Compound & Symmetry & Case & Method & Remark & Result \\
\hline
gaseous InMe2Et⁻ & - & doublet, anion of: ethyldimethylindium & ωB97X-D3(BJ) & - & r(In-C) (center to ligand) 2.233 Å; min ∠C-In-C 107 degrees; largest angle subtended at In by two C atoms 108 degrees \\
WCl₅(ads) on clean Ru(0001) & - & coverage 0.99 per nm², reacted: split into WCl3 (on Ru) and 2 × Cl (on Ru), 2 W-Cl bonds opened & r2SCAN+rVV10 & this method missed its lab check; other products may be lower & reactive adsorption energy E_ads vs. gas-phase adsorbate (more negative = stronger binding) -6.01 eV \\
amorphous HfO₂ with 6.7 OH/nm² & - & reaction [C6H6N]* + MoO2Cl2 → Cl* + [C6H6N]MoO2Cl at a full inhibitor layer of aniline (bound by aniline + OH* → C6H6N* + H2O; 4.2 per nm²), 1.19 nm² of surface per supercell & optB88-vdW//r2SCAN+rVV10 & not checked against measurements; in the adsorbed product the ligand only bridges to the surface; one patch of a glass that a learned potential made & reaction energy from the separated reactants to the adsorbed products 0.03 eV \\
amorphous InGaZnO_x (In/Ga/Zn molar ratio 3/1/2) & - & Zn atom (bonded to 3 O and 1 H; to 4 O without the defect; 1.72 Å from the defect) at an O vacancy holding one H (charge +1; as H on metal; the missing O was bonded to 1 In, 1 Ga and 2 Zn; nearest metals Zn at 2.0 Å, Zn at 2.0 Å, In at 2.5 Å, Ga at 2.9 Å and Ga at 3.2 Å) & DFT (r2SCAN) & not checked against measurements; a learned potential made the glass; without the cell's charged background, about 0.2 eV higher per unit of positive charge; with the core hole its sign may differ & ΔE_B(Zn 1s, initial state) with respect to the pristine-film Zn average 0.72 eV; Zn 1s binding energy shift without final-state effects, relative to the same atom in the absence of the defect 0.56 eV \\
a-InGaZnO₄ (cooling rate 270 K/ps) & - & O atom (bonded to 2 In and 2 Ga; 3.15 Å from the defect) at interstitial H (charge -1; as a hydroxyl; nearest metals Zn at 2.6 Å, In at 2.6 Å, In at 2.7 Å, Ga at 3.0 Å and In at 3.4 Å) & HSE06 on r2SCAN geometries & such values missed their lab check; a learned potential made the glass; metals trap two of the electrons, and in HSE06 such forms are almost never as stable as charge +1 & ¹⁷O QCC (C_Q) 3.33 MHz \\
cubic diamond (C) & - & Moᵢ center, chemical potentials referenced to the elemental phases & hybrid DFT (HSE06) & a lower state may be missing; not converged with the cell's size; a hybrid suits this metal reservoir poorly; not checked against measurements & energy of defect formation with the Fermi level at the gap centre 19.11 eV; defect charge state q (E_F at midgap) 0.00 e; formation energy E_f of the defect with charge +1 for a Fermi level at the top of the valence band 18.30 eV; formation energy E_f of the defect with charge 0 for a Fermi level at the top of the valence band 19.11 eV; formation energy E_f of the defect with charge -1 for a Fermi level at the top of the valence band 24.01 eV \\
cyclo[CH(SiCl3)CHCHCHCH] adsorbed on Si-terminated CoSi2(111) & - & - & optB88-vdW//rev-vdW-DF2 & the same calculation in rev-vdW-DF2 missed its lab check & adsorption energy E_ads (negative = bound) -0.86 eV; formation energy w.r.t. HCl(g) + SiH₄(g) + CH₄(g) + H₂(g) 2.46 eV \\
ZrO₂ & Pca2₁, #29 & Ru_Zr center, chemical potentials referenced to the elemental phases & rev-vdW-DF2 with HSE06 band edges & not checked against measurements & energy of defect formation with the Fermi level at the gap centre 9.03 eV; defect charge state q (E_F at midgap) 0.00 e \\
silicon-rich hydrogenated amorphous silicon nitride (SiN:H) with 13% H (modelled as Si52N56H16) & - & reaction Si-N + NH3 → Si-NH2 + H-N of one molecule with one Si-N bond, at one 1.75 Å bond picked as typical, with the attacked Si bonded to 4 N, and the leaving N to 3 Si at angles of 118° and 127° to the bond, with the molecule beside it, before it reacts & r2SCAN+rVV10 & the glass is a bond-switching model & internuclear distance r between the attacked silicon and the leaving nitrogen 1.75 Å; Si–N distance (attacked atom to the molecule's N) 5.54 Å; d(N_molecule–H_transferred) 1.02 Å; d(N_leaving–H_transferred) 4.27 Å \\
gas-phase dissociative ionization e⁻ + Co(CO)2(NO)(NCMe) → Co(CO)(NO)(NCMe) + CO⁺ + 2 e⁻ & - & NCMe: acetonitrile & ωB97M-V//ωB97X-D3(BJ) & not checked against measurements; spin-contaminated & reaction threshold energy from thermochemistry at 0 K 15.24 eV \\
the aqueous reaction HF + Zr(OH)3(NH2) → NH3 + ZrF(OH)3 & - & undissociated molecules at 1 mol/L in pure water, no explicit solvent & r2SCAN-D4/SMD//B3LYP-D4 & checked against only a few measurements; the continuum hydrates HF too weakly & ΔG at 25 °C -119.2 kJ mol⁻¹ \\
α-cristobalite SiO2(101) with 4.9 OCH3 per nm² & - & reaction aniline → NHPh* + H* (by N-H scission, opening one of the surface's Si-O bonds), 1.63 nm² cell, gas at 10 Pa & transition-state theory on ωB97M-V//r2SCAN+rVV10 & r2SCAN+rVV10 missed its lab check on sticking probabilities; with estimated vibrations & log k (base 10, k in s⁻¹) for the surface reaction from the adsorbed state at 250 °C -10.0 \\
B3 AlP & - & Taᵢ center, chemical potentials referenced to the elemental phases & hybrid DFT (HSE06) & a lower state may be missing; a hybrid suits this metal reservoir poorly; not checked against measurements & energy of defect formation with the Fermi level at the gap centre 3.16 eV; defect charge state q (E_F at midgap) 2 e; formation energy E_f of the defect with charge +2 for a Fermi level at the top of the valence band 0.88 eV; formation energy E_f of the defect with charge +1 for a Fermi level at the top of the valence band 2.19 eV; formation energy E_f of the defect with charge 0 for a Fermi level at the top of the valence band 4.01 eV \\
bcc Mo(100) with an ordered adlayer of one H atom per primitive surface cell & - & (1×1) surface cell & LAK + Boltzmann transport & the same calculation in r2SCAN missed its lab check; the bare face reconstructs in a wider cell; the layer's order was imposed; the layer has no moiré or disorder to scatter from & diffusivity of surface scattering, 1 - p (0 if perfectly specular) 0.835; thickness-normalized surface resistivity contribution, Δρ·t per surface, thick film 11.23 μΩ cm nm \\
transition state of the gas-phase reaction Hf(CH3O)(MeCp)2(CH3) + SiH3NHSiH3 → Hf(N(SiH3)2)(CH3O)(MeCp)(CH3) + MeCpH & - & singlet path; second reactant: a molecular model of an imide bridge; surface modeled: silicon nitride; MeCpH: 1-methylcyclopentadiene & ωB97X-D3(BJ) & - & interatomic distance R(H-C) of the incipient bond 1.33 Å; MBO(H···C) for the bond being formed 0.56 \\
HfRhSn & P6̄2m, #189 & r2SCAN-optimized geometry & r2SCAN with spin–orbit coupling + Boltzmann transport with a constant relaxation time & the same calculation in r2SCAN missed its lab check on Hall coefficients for a constant mean free path; so anisotropic that a polycrystal's value can lie far from the mean; numerically unsure, as it hardly conducts in one direction & weak-field ordinary Hall coefficient at 295 K with the magnetic field along the a axis 5.95 ×10⁻¹⁰ m³/C; ordinary Hall resistivity per unit field ρ_H/B at 295 K for weak B along c (negative for electron-like conduction) -28.5 ×10⁻¹⁰ m³/C; directionally averaged low-field Hall coefficient R_0 at T = 295 K -5.54 ×10⁻¹⁰ m³/C \\
reaction AlH₂(NH₃)(g) + e⁻ → AlH(NH₃)⁺(g) + H⁻(g) + e⁻ & - & - & B2GP-PLYP-D3(BJ)//ωB97X-D3(BJ) & not checked against measurements & reaction threshold energy from thermochemistry at 0 K 8.41 eV \\
the aqueous equilibrium [Ga(NH3)3(H2O)3]³⁺ + NH3 ⇌ [Ga(NH3)4(H2O)2]³⁺ + H2O & - & - & DLPNO-CCSD(T)/CBS//B3LYP-D4 plus ωB97M-V/SMD solvation with no outer waters & the same calculation in ωB97M-V/SMD missed its lab check; the method's mean absolute error on like measurements is 9.5 log units & log₁₀ K_bind (25 °C) 6.7 \\
BPSG with an atomic ratio B:P:Si = 3:2:14 (modeled as Si₂₈B₆P₄O₇₅) & - & one NH3 molecule, in the ring of 8 Si, 1 B, 2 P and 11 O atoms forming one cell's bottleneck, centered 2.25 Å from the closest atom of the undeformed glass, with a closest contact of 2.10 Å between H and O & r2SCAN on r2SCAN+rVV10 geometries & not checked against measurements; the glass is a bond-switching model; the barrier is only a lower bound for its path; a lower path may be missing & permeation barrier (highest point on the lowest-barrier path through the glass, relative to the free gas) 0.33 eV; migration energy E_m (deepest site to the peak of the lowest-barrier path across the glass) 1.55 eV \\
gas-phase dissociation Ru(C6H6)(C4H6) → Ru(C6H6) + 1,3-C4H6 & - & ligand: butadiene & r2SCAN-D4//ωB97X-D3(BJ) & not checked against measurements & BDE at 0 K 3.64 eV \\
interstitial nitrogen at the commensurate Ru(0001)/Al₃Sc(111) interface & - & one impurity atom per 0.87 nm², near-coincidence match of 3:13 surface cells, in-plane rotation 16.1°, misfit accommodated by straining the ruthenium 2.7% and 2.7% & RPBE & not checked against measurements; an idealized interface, with no sites tried inside the Ru & minimum segregation energy over all sites, referenced to an interstitial site in bulk Al₃Sc (negative = attractive) -0.59 eV \\
Si(100)-(2×1), with one Cl on each dimer atom & - & etch step (*Ge)2SiCl2 + Cl2(g) → (*Ge)SiCl3 + *GeCl (Cl2 breaking the Si-Ge back bond; once the site has reacted with 1 Cl2; Ge in place of two of the site's Si neighbours), 1.18 nm² cell & transition-state theory on ωB97M-V//r2SCAN+rVV10 with a CCSD(T) cluster correction & r2SCAN+rVV10 missed its lab check on barriers; a lower path may exist; includes the strain of a crowded layer & log10 of the reaction rate per free site (s⁻¹) from the gas at 1 Torr and 25 °C -5.9; log10 of the reaction rate per free site (s⁻¹) from the gas at 1 Torr and 250 °C -2.4; log10 of the reaction rate per free site (s⁻¹) from the gas at 1 Torr and 600 °C -0.3; common logarithm of the elementary-step rate constant in s⁻¹ at 25 °C, referenced to the adsorbed state 0.8; common logarithm of the elementary-step rate constant in s⁻¹ at 250 °C, referenced to the adsorbed state 5.3 \\
β-Si3N4(0001) with 6.0 F and 6.0 NH per nm² & - & recoil ejection of SiF from the surface, 21.86 eV center-of-mass recoil of SiF along the outward normal, with its Si atom 1.28 Å below the highest atom and 3 Si-N bonds to the substrate, cell area 1.50 nm², T = 0 K, one trajectory & r2SCAN molecular dynamics & - & E_k of SiF normal to the surface (t = 5.73 fs) 19.37 eV; E_k of SiF normal to the surface (t = 11.63 fs) 14.99 eV; E_k of SiF normal to the surface (t = 19.05 fs) 10.27 eV; E_k of SiF normal to the surface (t = 27.44 fs) 6.91 eV; E_k of SiF normal to the surface (t = 37.19 fs) 4.33 eV; E_k of SiF normal to the surface (t = 52.19 fs) 1.95 eV \\
Ge(110) surface with each topmost Ge atom bonded to one H atom & - & etch step (*Ge)(*GeH)2GeF + HF(g) + HF(g) → (*Ge)(*GeH)GeF2 + *GeH2 + HF(g) (HF breaking the Ge-Ge chain bond, with a second HF as the proton's relay), simulation box with 1.36 nm² in-plane area & r2SCAN+rVV10 & its k-points omit Γ, so the gap may be too wide & vacuum-aligned HOMO level of the starting slab -5.18 eV; lowest unoccupied level of the slab relative to the vacuum level before reaction -3.05 eV; slab HOMO energy vs. vacuum after reaction, with any gas-phase product removed -5.28 eV \\